At the PBE0-D3(BJ) on r2SCAN+rVV10 geometries level, the reaction Si-O + HBr → Si-Br + H-O of one molecule with one Si-O bond in glassy SiO2 (one representative site, d(Si–O) = 1.61 Å, ∠Si–O–Si = 158°, attacked Si bound to 4 O, leaving O to 2 Si) (remark: a learned potential made the glass) shows a calculated gap of the cell at Γ (before the molecule comes) of 8.24 eV, a calculated gap of the cell at Γ (with the molecule beside it, before it reacts) of 6.94 eV, a calculated gap of the cell at Γ (at the transition state) of 6.62 eV and a calculated gap of the cell at Γ (in the product) of 7.41 eV. According to HSE06 on r2SCAN+rVV10 geometries, wurtzite ZnO with Na on 4.17% of the cation sites and Sc on 4.17% of the cation sites (stress-free, one quasi-random Zn44Na2Sc2O48 cell) (remark: this method missed its lab check) has a calculated band gap (counting any defect levels) of 2.67 eV. According to LAK on r2SCAN geometries, an O atom (bonded to 3 In and 1 Ga; 2.65 Å from the defect) at an O vacancy holding one H (charge -1; as H on metal; the missing O was bonded to 3 In and 1 Ga; nearest metals Ga at 1.7 Å, In at 1.8 Å, In at 2.5 Å, Ga at 3.6 Å and Ga at 3.7 Å) in amorphous In-Ga oxide (In:Ga = 1:1) (remark: such values missed their lab check; a learned potential made the glass; metals trap two of the electrons, and in HSE06 such forms are almost never as stable as charge +1) has a quadrupole coupling C_Q of ¹⁷O of -1.83 MHz. According to r2SCAN meta-GGA, a Ga atom (neighbours O at 1.82, 1.85 and 1.88 Å; H at 1.59 Å; nearest metal Ga at 2.93 Å; 1.59 Å from the defect) at an O vacancy holding one H (charge +1; as H on metal; the missing O was bonded to 1 In, 1 Ga and 2 Zn; nearest metals Ga at 1.7 Å, In at 2.2 Å, Zn at 2.9 Å, Zn at 3.0 Å and Zn at 3.0 Å) in a-In–Ga–Zn–O with cation ratio In:Ga:Zn = 3:1:2 (remark: not checked against measurements; a learned potential made the glass; includes a lasting rearrangement of the glass; without the cell's charged background, about 0.2 eV higher per unit of positive charge; with the core hole its sign may differ) has an initial-state Ga 1s binding-energy shift (relative to its element's mean in the defect-free film) of 0.43 eV and an initial-state Ga 1s binding-energy shift (relative to the same atom without the defect) of 0.38 eV.